Simulation summary

[PBEsol + Landauer transport] asymmetric 44.4° grain boundary (1 -11 5)/(-1 -1 1) (Σ21) in bcc Mo (remark: the same calculation in r2SCAN missed its lab check; a form of nearly equal energy has another resistance): Sharvin-corrected specific resistance = 0.794 fΩ m², 1 − T̄ for electrons incident from the (1 -11 5) grain (T̄ = mean transmission probability) = 49.9 %, 1 − T̄ for electrons incident from the (-1 -1 1) grain (T̄ = mean transmission probability) = 49.8 %, areal Landauer conductance = 0.6279 ×10¹⁵ S/m²
[r2SCAN+rVV10] 2×1-reconstructed (100) face of germanium with each row consisting of identically oriented OH–Ge–Ge–H dimers, band of the Ge-H stretch of GeH bonded to three Ge (3 modes per cell) at the reacting site before the step O-H* + HfCl4 → O-HfCl3* + HCl, 1.3 nm² cell (remark: not checked against measurements; this method's intensities are noisy on Si and Ge, and weak ones by twofold or more): infrared intensity I⊥ (per cell, field perpendicular to the surface plane) = 70 km/mol
[HSE06 hybrid DFT] ZrO2/SiO2 gate stack on Si(001), Si atom (bonded to 4 O at 1.60 to 1.63 Å; 2.5 Å into the amorphous SiO2 from the SiO2/ZrO2 interface nearest the channel's upper face) in a stack (remark: one small model of the interface): Si IAO charge (ground state) = 1.83 e
[transition-state theory on RPBE with r2SCAN+rVV10's prefactor] Mn adatom on W(110) (remark: the same calculation in r2SCAN+rVV10 missed its lab check on barriers): jump rate per path along the easiest diffusion direction at 25 °C = 4.6e+06 s⁻¹, jump rate per path along the easiest diffusion direction at 100 °C = 6.5e+07 s⁻¹, jump rate per path along the easiest diffusion direction at 250 °C = 1.3e+09 s⁻¹, jump rate per path along the easiest diffusion direction at 400 °C = 7.1e+09 s⁻¹
[r2SCAN ΔSCF on r2SCAN+rVV10 geometries] clean C54 TiSi2(001) surface, surface Ti atom (bonded to 8 Si, and to Cl and Hf of the adsorbate; level with the adsorbate-free surface's top heavy atom; one of 2 alike) beside intact adsorbed HfCl4, coverage 0.64 per nm² (remark: its lab check passed, but had no case like this; the thin slab distorts; the surface is metastable, as it has a lower form; partly dissociated, with a bond stretched by over 18%): XPS chemical shift of Ti 2p3/2 from the substrate component = 0.60 eV, Ti 2p3/2 XPS shift due to initial-state effects, measured from the substrate's own peak = 0.91 eV, final-state contribution to the Ti 2p3/2 core-level shift relative to the substrate peak = -0.31 eV
[r2SCAN-D4//ωB97X-D3(BJ)] gaseous WBr2⁻, sextet, anion of: tungsten dibromide (remark: a ground state's spin is unsure): quartet-state electronic energy with respect to the sextet state = 0.62 eV
[r2SCAN on HSE06 geometries] hexagonal gallium mononitride, (V_Ga + Si_Ga) complex, charge 0, spin 1, about C1 symmetry, nucleus: Ga with 4 N at 1.92 to 1.95 Å, 1.92 Å from the atom with the most spin (remark: the ground state is unsure; the isotropic part lacks core polarization; in a test radical the isotropic part was over 25% off the all-electron value): ⁶⁹Ga isotropic hyperfine coupling = -51.9 MHz, b(⁶⁹Ga) (axial hf term, A∥ = a + 2b) = 0.55 MHz
[RPBE ΔSCF on r2SCAN+rVV10 geometries] bare (111)-oriented iridium surface, Si atom (in C6H18N3Si; bonded to 3 N, and to Ir of the surface) of reacted SiH(NMe2)3 (split into C6H18N3Si (on Ir) and H (on Ir)), coverage 0.98 per nm² (remark: its lab check passed, but had no case like this; other products may be lower): Si 2p3/2 core-level binding energy relative to EF (calibrated against one experimental peak) = 100.92 eV
[HSE06 on r2SCAN+rVV10 geometries] wurtzite ZnO with Na on 16.7% of the cation sites and Al on 16.7% of the cation sites, stress-free, one quasi-random Zn32Na8Al8O48 cell, uniform polarization reversal through the layered hexagonal structure (remark: not checked against measurements): polarisation switching barrier = 89.5 meV per formula unit
[rev-vdW-DF2] reaction Ir(EtCp)* → Ir(cyclo[C(CHCH3)CHCHCHCH])* + H* on Al/Ir-terminated IrAl(110) (remark: this method puts whole depositions too far uphill): ΔrE for separately adsorbed species = -0.14 eV
[RPBE on rescaled r2SCAN geometries] Pd (Fm-3m), Cl trapped at a vacancy, Cl next to 12 Pd, including the vacancy's formation, Cl taken from Cl2 gas (remark: not checked against measurements; run without spin, though r2SCAN would give the crystal moments): solution energy without ZPE correction = 1.57 eV, solution energy E_sol with r²SCAN ZPE = 1.57 eV
[r2SCAN+rVV10] short-circuited thin-film capacitor of (001)-oriented P4mm PbTiO3 contacted by the SrO planes of two SrRuO3(001) electrodes, 17 cation planes thick, ending in TiO2, cubic perovskite SrRuO3 strained to fit the film, abrupt single-domain model, with Sn in place of all the outermost cations at its top interface, polarized toward the top interface, at the interface that the polarization points away from (remark: not checked against measurements): areal density of Ti(film)–Sr(electrode) contacts = 26.6 per nm², minimum d(Ti–Sr) across the interface (film Ti, electrode Sr) = 3.35 angstrom, mean contact distance between the film's titanium and the electrode's strontium atoms = 3.35 angstrom, areal density of Pb(film)–Sr(electrode) contacts = 6.6 per nm², minimum d(Pb–Sr) across the interface (film Pb, electrode Sr) = 3.96 angstrom, mean contact distance between the film's lead and the electrode's strontium atoms = 3.96 angstrom
[r2SCAN-D4//ωB97X-D3(BJ)] the gas-phase dissociative ionization e⁻ + WHCl → WCl + H⁺ + 2 e⁻ (remark: not checked against measurements): 0 K thermochemical limit for the reaction = 16.56 eV
[HSE06 ΔSCF on r2SCAN geometries] InGaZnO4 (indium gallium zinc oxide) (No. 10), (Zn_Ga + Si_Ga) complex, Ga and Zn ordered in rows, charge 0, atom: Si with 4 O at 1.64 to 1.68 Å, part of the defect (remark: such values missed their lab check; the frozen core may make Si's shifts 10 to 20% too large): Si 2p core-level binding energy shift relative to substitutional Si on the Ga site in charge state +1 = -0.51 eV
[GGA-PBEsol] perovskite-type CaTiO3 incorporating 1 Al on the Ti sublattice and 1 H in the interstices per 8 formula units, lowest arrangement found, stress-free, space group P1 (remark: not checked against measurements): lowest zone-centre optical mode frequency (41-atom cell, LO–TO splitting neglected) = 60 1/cm, maximum zone-center optical frequency ω_max for the 41-atom cell excluding LO-TO splitting = 3263 1/cm
[transition-state theory on ωB97M-V//PBE0-D3(BJ)] gas-phase reaction InMe2(nBu) → InHMe2 + C4H8, C4H8: 1-butene (remark: not checked against measurements): log10[k∞(200 °C)/s⁻¹] = -3.7, log10[k∞(300 °C)/s⁻¹] = -0.8, log10[k∞(400 °C)/s⁻¹] = 1.2
[GGA-PBEsol] 2×1-reconstructed (100) face of silicon with each row consisting of identically oriented OH–Si–Si–H dimers, band of the bend of OH bonded to Si (mixed with the rock of CH3 bonded to N; one mode per cell) at the reacting site after the step O-H* + Hf(NEtMe)4 → O-Hf(NEtMe)3* + HNEtMe, 1.2 nm² cell (remark: not checked against measurements; the product may have lower forms; rough, from few k-points): infrared band strength per cell, summed over the two in-plane axes = 12 km/mol
[HSE06 ΔSCF on r2SCAN+rVV10 geometries] α-cristobalite SiO2(101) with 4.9 single silanols per nm², N atom (in C10H26HfN3; bonded to H, C and Hf; accepting an H bond from O) of the adsorbed product of the step O-Hf(NEt2)3* → O-Hf(NHEt)(NEt2)2* + CH2=CH2 (earlier: Hf(NEt2)4 binds at O-H and loses NEt2 as HNEt2), coverage 0.61 per nm² (remark: its lab check passed, but had no case like this; the product may have lower forms): N 1s XPS binding energy referred to the vacuum level of the surface before adsorption and calibrated to a single measured peak = 403.13 eV
[LC-ωPBE-D3(BJ)/SMD//B3LYP-D4] aqueous Hf-O scission with H2O2 as the etching species (no O-O cleavage, Hf(OH)3-OHf(OH)3 cluster for HfO2), 3 further explicit waters, etchant at 1 mol/L, a path on which the metal first binds the new group (remark: this method missed its lab check; includes the metal's uptake of water; the metal may hold too few waters; forms with a further bridge, which can be much lower, were left out): reactant-complex free energy at 25 °C, referenced to the free reactants = -51.2 kJ mol⁻¹, Gibbs free energy of the first transition state (Hf-O bond formation) relative to the separated reactants at 25 °C = -40.2 kJ mol⁻¹, ΔG for forming the first intermediate, with the bond unbroken and a new non-water ligand on the metal, from the separate reactants at 25 °C = -73.0 kJ mol⁻¹, Gibbs free energy of the second transition state (H transfer) relative to the separated reactants at 25 °C = -74.5 kJ mol⁻¹, free energy of intermediate 2, with the bond unbroken and a new non-aqua ligand on the metal centre, relative to the isolated reactants at 25 °C = -79.0 kJ mol⁻¹, relative Gibbs energy of transition state 3 (Hf-O formation and 2 H transfers, separated reactants = 0, 25 °C) = -58.4 kJ mol⁻¹
[rev-vdW-DF2//r2SCAN+rVV10] m-HfO2(-111) surface with mixed hydroxylation, 2.3 bridging and 2.3 terminal OH per nm², reaction (O)2Hf(NEtMe)2* + H2O → (O)2Hf(NEtMe)(OH)* + HNEtMe (co-reactant's ligand exchange; following O-H* + Hf(NEtMe)4 → O-Hf(NEtMe)3* + HNEtMe and then O-H* + O-Hf(NEtMe)3* → (O)2Hf(NEtMe)2* + HNEtMe; the grafted Hf is bonded to three O of the surface), 1.31 nm² cell (remark: r2SCAN+rVV10 missed its lab check on barriers): activation barrier relative to the adsorbed state = 0.70 eV, transition-state energy relative to the separated reactants = -0.49 eV, reverse reaction barrier relative to the adsorbed product state = 0.68 eV, overall energy barrier including desorption (largest rise from any state to a later one) = 1.18 eV
[LAK on r2SCAN geometries] a-InGaO (In:Ga = 2:1), O atom (bonded to 2 In and 1 Ga; 2.47 Å from the defect) at an O vacancy holding one H (charge +1; as H on metal; the missing O was bonded to 1 In and 2 Ga; nearest metals Ga at 2.1 Å, Ga at 2.5 Å, In at 3.1 Å, Ga at 3.2 Å and Ga at 3.6 Å) (remark: such values missed their lab check; a learned potential made the glass): oxygen-17 quadrupolar coupling C_Q = 4.33 MHz
[RPBE] interstitial O at the coincidence interface of C54 TiSi2(001) with bcc Ta(110), one solute atom per 1.18 nm², matched at 6:15 surface cells, rotated by 10.7°, Ta strained by 1.6% and 0.2%, with a the shortest axis and c the longest (remark: the same calculation in r2SCAN missed its lab check; an idealized interface, with no sites tried inside the Ta; the conductor would break within itself first): Rice-Wang strengthening energy per solute atom (positive = strengthening, negative = embrittling), solute remaining on the TiSi2 surface = -0.77 eV
[scalar-relativistic CCSD(T)] isolated system of one neutral argon atom and one neutral titanium atom, lowest electronic state found, head-on collision, by centre-of-mass energy (remark: not checked against measurements): distance of closest approach at 1 eV = 2.265 angstrom, distance of closest approach at 3 eV = 1.913 angstrom, distance of closest approach at 10 eV = 1.587 angstrom, distance of closest approach at 30 eV = 1.284 angstrom, distance of closest approach at 100 eV = 0.953 angstrom, distance of closest approach at 300 eV = 0.716 angstrom
[transition-state theory with Eckart tunneling on ωB97M-V//ωB97X-D3(BJ)] reaction MoCl5(g) + SiHCl3(g) → Mo(SiCl3)Cl4(g) + HCl(g) (remark: not checked against measurements): log10 of the per-collision reaction probability at 100 °C in the high-pressure limit = -21.3, log10 of the per-collision reaction probability at 200 °C in the high-pressure limit = -18.1, log10 of the per-collision reaction probability at 300 °C in the high-pressure limit = -16.0, log10 of the per-collision reaction probability at 400 °C in the high-pressure limit = -14.5